First-principles data

## Au1 Ba1 Ga1 Zn2 (Fmm2)
r²SCAN results
lattice parameter a: 6.414 Å
unit cell dimension b: 6.534 Å
cell parameter along the c axis: 10.60 Å
crystal density: 7.993 g/cm³
mean NN distance: 2.782 Å
average distance from Ba to its 18 nearest neighbors: 3.554 Å

## C4 Ge1 Si4 Sn1 (Cm)
r²SCAN results
lattice parameter a: 5.567 Å
unit cell dimension b: 17.91 Å
cell parameter along the c axis: 3.104 Å

## PtCu3 (Pm-3m), Pb substituting for Cu, 1 in 24
r²SCAN results
lattice parameter a: 3.721 Å
average nearest-neighbor distance at the 12-coordinate dopant site: 2.735 Å
relative change in volume per atom: 3.068 %

## Ag1 Ni1 Se3, (010)-oriented slab, slab thickness of about 12 Å, surface indexed in the ordered cell
GGA-PBEsol results
lattice parameter a: 5.791 Å
unit cell dimension b: 6.601 Å
mean NN distance: 2.386 Å
out-of-plane distance between the outermost atoms: 10.29 Å

## Si2 Ti1 (P3₂12), zinc substituting for titanium, 1/9 substitution
r²SCAN results
lattice parameter a: 4.711 Å
cell parameter along the c axis: 6.564 Å
average nearest-neighbor distance at the 10-coordinate dopant site: 2.750 Å
relative change in volume per atom: 0.434 %

## Mg5 Zr4 (I4/mmm)
r²SCAN results
lattice parameter a: 9.814 Å
cell parameter along the c axis: 4.255 Å
crystal density: 3.942 g/cm³
mean NN distance: 3.095 Å
shortest interatomic distance d_min: 3.083 Å

## Cu1 Ni1 Ti1 Zn1 (F-43m), iron substituting for copper, 1/8 substitution
r²SCAN results
lattice parameter a: 5.863 Å
average nearest-neighbor distance at the 8-coordinate dopant site: 2.505 Å
relative change in volume per atom: -0.630 %

## Ru2NiCu (P4/mmm)
r²SCAN results
lattice parameter a: 2.561 Å
cell parameter along the c axis: 7.543 Å

## Ga6 In1 P7 (Imm2)
r²SCAN results
lattice parameter a: 3.895 Å
unit cell dimension b: 27.32 Å
cell parameter along the c axis: 5.517 Å

## Ba2CuO3 (Immm), F substituting for O (next to 2 Cu), 1 in 15
r²SCAN results
lattice parameter a: 3.777 Å
unit cell dimension b: 4.261 Å
cell parameter along the c axis: 12.90 Å
average nearest-neighbor distance at the 2-coordinate dopant site: 2.329 Å
relative change in volume per atom: 1.656 %

## C1 Ca1 N1 Ni1 (P4/nmm), boron substituting for nitrogen, 1/8 substitution
r²SCAN results
lattice parameter a: 3.477 Å
cell parameter along the c axis: 7.438 Å
average distance from the dopant atom to the nearest neighboring atom: 1.415 Å
relative change in volume per atom: 2.262 %

## Cd1 Mg1 S3 Zn1 (Imm2)
HSE results
lattice parameter a: 3.989 Å
unit cell dimension b: 3.991 Å
cell parameter along the c axis: 17.04 Å
crystal density: 3.651 g/cm³
mean NN distance: 2.423 Å
shortest interatomic distance d_min: 2.374 Å

## Cu3Au-type Pt₃Sn, indium substituting for platinum, 1/24 substitution
r²SCAN results
lattice parameter a: 4.042 Å
average nearest-neighbor distance at the 12-coordinate dopant site: 2.873 Å
relative change in volume per atom: 1.226 %

## Bi2 O2 Sr5 (P4/mmm), barium substituting for strontium (12-fold site), 1/20 substitution
r²SCAN results
lattice parameter a: 5.106 Å
cell parameter along the c axis: 10.10 Å
average nearest-neighbor distance at the 2-coordinate dopant site: 2.679 Å
relative change in volume per atom: 1.019 %

## Cu2 Ge1 O4 (Fddd), tungsten substituting for germanium, 1/4 substitution
r²SCAN results
lattice parameter a: 7.972 Å
unit cell dimension b: 7.958 Å
cell parameter along the c axis: 9.905 Å
average nearest-neighbor distance at the 4-coordinate dopant site: 1.798 Å
relative change in volume per atom: 3.581 %

## ScIn (P4/mmm), Hf substituting for Sc, 1 in 16
r²SCAN results
lattice parameter a: 3.219 Å
cell parameter along the c axis: 4.283 Å
average nearest-neighbor distance at the 12-coordinate dopant site: 3.144 Å
relative change in volume per atom: -0.368 %

## As3 Ba2 Pd4 Zn1 (P-4m2), platinum substituting for palladium (site 2 of 3), 1/16 substitution
r²SCAN results
lattice parameter a: 4.532 Å
cell parameter along the c axis: 10.21 Å
relative change in volume per atom: 0.180 %

## α-Sn (Fd-3m), Lu substituting for Sn, 3.12% Lu
r²SCAN results
lattice parameter a: 6.594 Å
average nearest-neighbor distance at the 4-coordinate dopant site: 2.952 Å
relative change in volume per atom: 1.263 %

## Lu2Si2O7 (C2/m), H substituting for O (site 3 of 3), 1 in 28
HSE results
lattice parameter a: 6.809 Å
unit cell dimension b: 8.792 Å
cell parameter along the c axis: 4.724 Å
average distance from the dopant atom to the nearest neighboring atom: 1.795 Å
relative change in volume per atom: -0.589 %

## TaRhP (Pnma), Sb substituting for P, 1 in 8
r²SCAN results
lattice parameter a: 6.394 Å
unit cell dimension b: 3.746 Å
cell parameter along the c axis: 7.297 Å
average nearest-neighbor distance at the 9-coordinate dopant site: 2.720 Å
relative change in volume per atom: 3.546 %

## Ir1 Ni1 Y2 Zn1 (Imm2)
r²SCAN results
lattice parameter a: 4.166 Å
unit cell dimension b: 8.253 Å
cell parameter along the c axis: 5.583 Å
crystal density: 8.549 g/cm³
mean NN distance: 2.654 Å
average distance from Ni to its 10 nearest neighbors: 2.828 Å

## Cd1 Hg1 Se1 Te1 (P2), lithium substituting for mercury (next to 2 Se and 2 Te), 1/6 substitution
r²SCAN results
lattice parameter a: 7.671 Å
unit cell dimension b: 4.390 Å
cell parameter along the c axis: 10.01 Å
average nearest-neighbor distance at the 4-coordinate dopant site: 2.721 Å
relative change in volume per atom: -1.750 %

## NaLiS (P4/nmm), Pb substituting for Na, 12.5% Pb
r²SCAN results
lattice parameter a: 4.020 Å
cell parameter along the c axis: 6.766 Å
average nearest-neighbor distance at the 9-coordinate dopant site: 3.020 Å
relative change in volume per atom: 4.646 %

## Hg1 Pb1 Sn2 Te4 (Pmmm)
r²SCAN results
lattice parameter a: 4.482 Å
unit cell dimension b: 6.370 Å
cell parameter along the c axis: 8.937 Å
crystal density: 7.521 g/cm³
mean NN distance: 3.132 Å
average distance from Hg to its 6 nearest neighbors: 3.121 Å